Computed values

GaN (gallium nitride), In–Mg defect pair (In_Ga–Mg_Ga), charge 0, spin 1/2, about C1 symmetry, nucleus: Ga with 4 N at 1.91 to 1.96 Å, 1.91 Å from the atom with the most spin, the 2nd highest in isotropic coupling's size of 3 such | r2SCAN on HSE06 geometries (remark: may not be the lowest state of this charge; the cell is far too small for this state; sensitive to the k-mesh) | ⁶⁹Ga quadrupolar coupling constant C_Q: -12.2 MHz | Voronoi spin population of the atom: -0.001 electrons
beta-gallium oxide (No. 12), As incorporated on the Ga sublattice, charge +1, spin 1/2, on the Ga site with 4 O at a mean 1.84 Å, about Cs symmetry, nucleus: Ga with 4 O at 1.83 to 1.86 Å, 5.89 Å from the atom with the most spin | HSE (remark: this charge is never the stable one) | ⁶⁹Ga quadrupolar coupling constant C_Q: 14.3 MHz | quadrupolar asymmetry parameter η_Q: 0.75 | Voronoi spin population of the atom: 0.003 electrons | PAW-sphere s spin population of the atom: 0.001 electrons | p-projected spin magnetization within the atom's PAW sphere: 0.002 electrons
m-zirconia, Ga–vacancy defect pair (Ga_Zr–V_O), charge 0, spin 1/2, on the O site with 3 Zr at a mean 2.09 Å, about C1 symmetry, nucleus: Ga with 5 O at 1.91 to 2.10 Å, part of the defect, 4.29 Å from the atom with the most spin | r2SCAN on HSE06 geometries (remark: this charge is never the stable one) | ⁶⁹Ga quadrupolar coupling constant C_Q: 27.3 MHz | Voronoi spin population of the atom: 0.114 electrons
MgO (magnesium oxide), Ga–Li defect pair (Ga_Mg–Li_Mg), charge +1, spin 1/2, about Cs symmetry, nucleus: Ga with 6 O at 1.99 to 2.06 Å, part of the defect, 3.61 Å from the atom with the most spin | HSE (remark: HSE06, which gave the structure, may spread the hole too far) | ⁶⁹Ga quadrupolar coupling constant C_Q: -2.94 MHz | quadrupolar asymmetry parameter η_Q: 0.72 | Voronoi spin population of the atom: -0.001 electrons
rutile GeO2 (P42/mnm), Al on Ge's site next to Ga on Ge's site, charge -1, spin 1/2, about Cs symmetry, nucleus: Ga with 6 O at 1.89 to 2.05 Å, part of the defect, 2.05 Å from the atom with the most spin | HSE | ⁶⁹Ga quadrupolar coupling constant C_Q: -13.8 MHz | quadrupolar asymmetry parameter η_Q: 0.59 | Voronoi spin population of the atom: -0.006 electrons | PAW-sphere s spin population of the atom: -0.002 electrons | p-projected spin magnetization within the atom's PAW sphere: -0.005 electrons | N_d↑ − N_d↓ in the atom's PAW sphere: -0.001 electrons
AlN (aluminum nitride), Ga–Mg defect pair (Ga_Al–Mg_Al), charge 0, spin 1/2, about Cs symmetry, nucleus: Ga with 4 N at 1.92 to 1.96 Å, part of the defect, 1.96 Å from the atom with the most spin | PBEsol on HSE06 geometries | ⁶⁹Ga quadrupolar coupling constant C_Q: 15.4 MHz | Voronoi spin population of the atom: 0.000 electrons